Crystal & Symmetry & Case & Theory & Result \\
\hline
rock-salt HfN & - & -1% biaxial strain in the (111) plane & PET-OMat-S (machine-learned potential) & E_strained − E_unstrained 2.876 meV per atom; half-trace of the in-plane stress tensor (compression negative) -4.038 GPa \\
tetragonal SrPbP & P4/nmm & at 1.5 GPa & r2SCAN & minimum optical phonon frequency ω_min at the Γ point (imaginary modes negative) 40.60 cm-1 \\